{"formula": "IrAl", "sg": "Pm-3m", "case": "Ir–vacancy pair on the Al sublattice", "xc": "DFT (r2SCAN)", "remark": "this method missed its lab check on diffusion in compounds", "migration energy [eV]": 1.74}
{"formula": "the gas-phase dissociation SiF3(hfac) → SiF2(hfac) + F", "case": "hfac: hexafluoroacetylacetonato", "xc": "r²SCAN-D4//ωB97X-D3(BJ)", "remark": "not checked against measurements", "bond strength (BDE, 0 K) [eV]": 4.34}
{"formula": "amorphous InGaZnO4 of low density (5.24 g/cm³)", "case": "Zn atom (bonded to 3 O; to 4 O without the defect; 2.28 Å from the defect) at an O vacancy (charge +2; the missing O was bonded to 2 Ga and 1 Zn; nearest metals Ga at 2.2 Å, Zn at 2.3 Å, Ga at 2.6 Å, Zn at 3.0 Å and Ga at 3.3 Å)", "xc": "HSE06 on r²SCAN geometries", "remark": "such values missed their lab check; a learned potential made the glass; the structure isn't a minimum in HSE06; includes a lasting rearrangement of the glass", "⁶⁷Zn quadrupolar coupling constant C_Q [MHz]": 45.1}
{"formula": "*Nb(CH3O)3 → *Nb(CH3O)2 + *CH3O on the Si-terminated (10-12) facet of NbSi2", "xc": "harmonic transition-state theory on r²SCAN+rVV10//rev-vdW-DF2", "remark": "the same calculation in rev-vdW-DF2 missed its lab check on barriers; the surface itself rearranges", "log10 of the forward rate constant in s⁻¹ at 200 °C": 12.9, "log10 of the forward rate constant in s⁻¹ at 300 °C": 12.9, "log10 of the forward rate constant in s⁻¹ at 400 °C": 13.0, "log10 of the site-normalized backward rate constant in s⁻¹ at unit coverages, 300 °C": 7.7}
{"formula": "one HF molecule on free-standing monolayer 1H-WS2 with two S vacancies, one in each face and as close as they can be", "xc": "HSE06-D3(BJ) on r²SCAN+rVV10 geometries", "remark": "r2SCAN+rVV10 missed its lab check on the few such cases measured; one such state, which may not be the lowest", "energy relative to the free gas (dissociated and chemisorbed) [eV]": -0.70}
{"formula": "the reaction Al(CH3)3I* → Al(CH3)2I* + CH3* on Al-terminated Al3Ta(110)", "xc": "r²SCAN+rVV10//rev-vdW-DF2", "remark": "this method puts whole depositions too far uphill", "reaction energy E_rxn, non-interacting separate adsorbates [eV]": -0.68}
{"formula": "gaseous SiH2(OH2)", "case": "name: aquadihydridosilicon", "xc": "ωB97M-V without VV10//ωB97X-D3(BJ)", "remark": "not checked against measurements", "mean static electronic polarizability volume α′ [Å3]": 7.13}
{"formula": "perovskite-phase SrTiO3", "case": "(110) film clamped to the lattice of SrVO3, space group Imm2", "xc": "DFT-PBEsol", "remark": "not checked against measurements", "strain energy relative to the unstrained cell [meV per formula unit]": 50.3, "mean biaxial stress (negative if compressive) [GPa]": -7.2, "misfit strain um (biaxial, um > 0 for tension) [%]": -2.11}
{"formula": "amorphous phase of In-Ga-Zn-O with 2:3:1 cation stoichiometry", "case": "Ga atom (bonded to 4 O; 3.52 Å from the defect) at an O vacancy (charge +2; the missing O was bonded to 1 In and 2 Ga; nearest metals Ga at 2.2 Å, In at 2.3 Å, Ga at 2.4 Å, Ga at 3.4 Å and Zn at 3.5 Å)", "xc": "LAK on r²SCAN geometries", "remark": "such values missed their lab check; a learned potential made the glass", "⁷¹Ga C_Q [MHz]": 9.3}
{"formula": "amorphous Al2O3 film on amorphous SiO2", "case": "O atom (bonded to 3 Al at 1.72 to 1.96 Å; 3.1 Å from the defect's centre; 5.2 Å into the amorphous Al2O3 from the interface) at an O vacancy (charge -2; 4.4 Å into the amorphous Al2O3 from the interface) in a stack", "xc": "PBEsol ΔSCF on HSE06 geometries", "remark": "atoms' shifts narrowly missed their lab check; one small model of the interface; includes a wider rearrangement of the stack", "EB − ⟨EB⟩ for O 1s (average taken inside the amorphous Al2O3 without the defect) [eV]": -1.05, "O 1s initial-state shift with respect to the average binding energy in the interior of the amorphous Al2O3 without the defect [eV]": -0.84, "O 1s final-state shift, referenced to the mean peak position in the interior of the pristine amorphous Al2O3 [eV]": -0.21}
{"formula": "gaseous SnF4(NHMe2)", "case": "name: (dimethylamine)tetrafluorotin", "xc": "r²SCAN-D4//ωB97X-D3(BJ)", "remark": "not checked against measurements", "vertical ionization energy [eV]": 11.24, "AIE (cation is a loosely bound fragment complex) [eV]": 9.06, "vertical electron affinity (VEA) [eV]": 0.31, "EA_adiab [eV]": 1.51, "vertical detachment energy of the anion [eV]": 3.13}
{"formula": "isolated TiO2(112) slab of 6 cation layers cleaved from bulk anatase (I41/amd)", "case": "with 1 × (2 N in place of 3 O) per side per cell, in-plane cell area 29 Å²", "xc": "HSE06 on r²SCAN+rVV10 geometries", "remark": "not checked against measurements; these methods wrongly put other TiO2 phases below rutile", "energy relative to the bulk rutile (P42/mnm) phase and free NH3 and H2O at 0 K [meV per cation]": 1006.6, "bulk transformation energy from rutile (P42/mnm) to the polymorph from which the slab was cut [meV per cation]": -91.7}
{"formula": "reaction HI* → H* + I* on Mo/N-terminated β-Mo2N(001)", "xc": "harmonic transition-state theory on optB88-vdW//rev-vdW-DF2", "remark": "the same calculation in rev-vdW-DF2 missed its lab check on barriers", "log10 of the forward rate constant in s⁻¹ at 200 °C": 11.7, "log10 of the forward rate constant in s⁻¹ at 300 °C": 11.9, "log10 of the forward rate constant in s⁻¹ at 400 °C": 12.1, "log10 of the site-normalized backward rate constant in s⁻¹ at unit coverages, 300 °C": -7.9, "log10 of the reactive sticking coefficient at 300 °C": 0.0}
{"formula": "wurtzite GaN", "sg": "P63mc", "case": "F on N's site next to P on N's site, charge 0, atom: P with 4 Ga at 2.22 to 2.28 Å, part of the defect", "xc": "DFT (r2SCAN)", "ground-state Bader charge of P [e]": -1.03}
{"formula": "excess fluorine atom in a-TiSi", "case": "single cell, lowest-energy site, Ti neighbors at 2.07, 2.12, 2.13 and 2.16 Å, no ZPE", "xc": "RPBE on rescaled r²SCAN geometries", "remark": "not checked against measurements; a site's energy may be too low, if the glass itself settled; a most stable site has a host atom moved to another place, and a lower one may have been missed; a learned potential made the glass", "solution energy Es per dissolved atom at the energetically preferred site, from F2 gas [eV]": -2.64}
{"formula": "a free-standing (110) film of 8 cation layers cut from monoclinic (P21/c) ZrO2", "case": "at +3% biaxial strain, bare", "xc": "one-shot HSE06 on r²SCAN+rVV10 orbitals and geometries", "remark": "this method missed its lab check; the k-mesh can miss a band edge", "bulk-referenced ionization potential (average of the two surfaces) [eV]": 6.82}